Computed values

Q: What does HSE06 hybrid DFT give for Sn (Cmce)?
A: The density of states within about 0.4 eV of the Fermi energy is 0.415 states/eV per atom and the highest zone-center phonon frequency of the computed cell is 129.8 1/cm.

Task: estimate the HISS result for RuNi<sub>2</sub>Cu (P-6m2).
Answer: calculated E<sub>gap</sub> 0.0 eV

Task: estimate the DFT (PBEsol) result for MgGeN<sub>2</sub> (I-42d).
Answer: cell volume per atom 12 Å3/atom

Task: estimate the PET-MAD-S 1.6+D3(BJ) (machine-learned potential) result for AsAt<sub>3</sub> (R-3).
Answer: cell volume per atom 42 Å3/atom

Task: estimate the PET-OMat-S (machine-learned potential) result for D019 Fe3Sn (P63/mmc) (-1% uniaxial strain along [1-100]) (remark: without LO-TO splitting).
Answer: maximum zone-center phonon frequency (no LO-TO splitting) 276 1/cm

Q: What does PET-OMAD-S (machine-learned potential) give for TiSi<sub>2</sub>C<sub>3</sub> (P3m1)?
A: The VRH shear modulus G is 86.15 GPa, the Young's modulus (Voigt–Reuss–Hill average) is 224.4 GPa, the elastic tensor component C<sub>11</sub> is 363.5 GPa, the elastic tensor component C<sub>12</sub> is 106.3 GPa, the elastic tensor component C<sub>13</sub> is 90.14 GPa and the elastic tensor component C<sub>33</sub> is 404.1 GPa.

Task: estimate the MACE-MPA-0 (machine-learned potential) result for KLiO (I4/mmm).
Answer: ΔH<sub>f</sub> -1.4 eV/atom

Q: What does DFT-LDA give for CaCo<sub>2</sub>SiPb (I4mm) (remark: doubtful: it includes the strain energy of another functional's geometry)?
A: The ΔH<sub>f</sub> is -0.3 eV/atom.

Q: What does r2SCAN meta-GGA give for Zr<sub>3</sub>Pd<sub>4</sub>P<sub>4</sub> (I-42m)?
A: The crystal density is 7.176 g/cm^3, the nearest-neighbor distance averaged over all atoms is 2.497 Å, the cell parameter a is 5.749 Å, the cell parameter along the c axis is 11.53 Å and the mean distance between the phosphorus site and the 4 closest atoms is 2.500 Å.

Q: What does rVV10 give for ZrHfGeS6 (P3m1)?
A: The bulk modulus is 39 GPa.

Task: estimate the r2SCAN meta-GGA result for Sc<sub>3</sub>PTe<sub>2</sub> (I4/mmm).
Answer: density of states within about 0.2 eV of the Fermi energy 0.442 states/eV per atom, VRH shear modulus G 39.12 GPa, Young's modulus (Voigt–Reuss–Hill average) 96.60 GPa, elastic tensor component C<sub>11</sub> 135.3 GPa, elastic tensor component C<sub>12</sub> 55.74 GPa and elastic tensor component C<sub>13</sub> 35.82 GPa

Task: estimate the TASK result for GeHfO<sub>4</sub> (Cmmm).
Answer: CBM effective mass 0.39 m_0